At the HSE06 level, a Bi dopant on a Si site (Bi_Si) in X1-lanthanum monosilicate (1 in every 4 substituted) shows a unit-cell parameter a of 9.413 angstrom, a length of lattice vector b of 7.802 angstrom, a length of lattice vector c of 6.992 angstrom, a ⟨dNN⟩ (dopant site, 4-fold coordination) of 2.069 angstrom and an atomic volume change ΔΩ/Ω0 of 3.807 %.
According to r²SCAN, a Te dopant on a Se site (Te_Se) in YScSe2 (#166) (1 in every 14 substituted) has a unit-cell parameter a of 3.993 angstrom, a length of lattice vector c of 19.54 angstrom, a ⟨dNN⟩ (dopant site, 6-fold coordination) of 2.992 angstrom and an atomic volume change ΔΩ/Ω0 of 1.685 %.
According to r²SCAN, a Cu dopant on a Mn site (Cu_Mn) in Y2MnGa3 (#194) (25% Cu substitution) has a unit-cell parameter a of 5.564 angstrom, a length of lattice vector c of 8.587 angstrom, a ⟨dNN⟩ (dopant site, 6-fold coordination) of 2.658 angstrom and an atomic volume change ΔΩ/Ω0 of -1.119 %.
At the r²SCAN level, Ag3PSe4 (#121) shows a unit-cell parameter a of 5.963 angstrom and a length of lattice vector c of 11.30 angstrom.
At the r²SCAN level, a Sc dopant on a Ta site (Sc_Ta) in Heusler TaCo2Al (1 in every 8 substituted) shows a unit-cell parameter a of 5.925 angstrom, a ⟨dNN⟩ (dopant site, 8-fold coordination) of 2.625 angstrom and an atomic volume change ΔΩ/Ω0 of 0.202 %.
At the r²SCAN level, Y3Ag8 (#12) shows a unit-cell parameter a of 9.584 angstrom, a length of lattice vector b of 4.238 angstrom, a length of lattice vector c of 11.47 angstrom, a D_calc of 8.360 g/cm^3, a mean nearest-neighbour distance of 2.970 angstrom and a cell angle beta (conventional cell) of 105.5 deg.
At the r²SCAN level, Ba2SrZn (#99) shows a unit-cell parameter a of 4.103 angstrom, a length of lattice vector c of 11.07 angstrom, a D_calc of 3.810 g/cm^3, a mean nearest-neighbour distance of 3.605 angstrom and a min. internuclear distance of 3.394 angstrom.
At the r²SCAN level, a Cl dopant on a Se site (Cl_Se) (site 1 of 2) in Cu2HgSnSSe3 (#8) (1 in every 12 substituted) shows a unit-cell parameter a of 8.226 angstrom, a length of lattice vector b of 8.192 angstrom, a length of lattice vector c of 6.962 angstrom, a ⟨dNN⟩ (dopant site, 4-fold coordination) of 2.721 angstrom and an atomic volume change ΔΩ/Ω0 of 0.816 %.
According to r²SCAN, SrRuZnP (#129) has a unit-cell parameter a of 3.969 angstrom, a length of lattice vector c of 11.21 angstrom, a D_calc of 5.359 g/cm^3, a mean nearest-neighbour distance of 2.664 angstrom and a min. internuclear distance of 2.317 angstrom.
At the PBEsol level, Cr3Fe (#166) shows a unit-cell parameter a of 7.967 angstrom, a length of lattice vector c of 2.399 angstrom, a D_calc of 8.002 g/cm^3, a mean nearest-neighbour distance of 2.399 angstrom and a min. internuclear distance of 2.399 angstrom.
At the r²SCAN level, a Si dopant on a P site (Si_P) (site 1 of 4) in Al8P5Sb3 (#38) (1 in every 20 substituted) shows a unit-cell parameter a of 4.037 angstrom, a length of lattice vector b of 8.124 angstrom, a length of lattice vector c of 23.06 angstrom, a ⟨dNN⟩ (dopant site, 4-fold coordination) of 2.417 angstrom and an atomic volume change ΔΩ/Ω0 of 0.310 %.
At the r²SCAN level, ZrTiMoCu (F-43m) shows a unit-cell parameter a of 6.404 angstrom.
At the r²SCAN level, MgCdZn3Te5 (#160) shows a unit-cell parameter a of 4.426 angstrom, a length of lattice vector c of 54.61 angstrom, a D_calc of 5.221 g/cm^3, a mean nearest-neighbour distance of 2.680 angstrom and a min. internuclear distance of 2.638 angstrom.
At the r²SCAN level, VIrCo (#194) shows a unit-cell parameter a of 4.038 angstrom and a length of lattice vector c of 5.224 angstrom.
According to r²SCAN, Zr3IrGa5 (#157) has a unit-cell parameter a of 6.676 angstrom and a length of lattice vector c of 4.042 angstrom.
At the r²SCAN level, a Sb dopant on a Ge site (Sb_Ge) in HfTi2GeO8 (#25) (1 in every 4 substituted) shows a unit-cell parameter a of 3.815 angstrom, a length of lattice vector b of 3.829 angstrom, a length of lattice vector c of 9.869 angstrom, a ⟨dNN⟩ (dopant site, 6-fold coordination) of 1.982 angstrom and an atomic volume change ΔΩ/Ω0 of 1.427 %.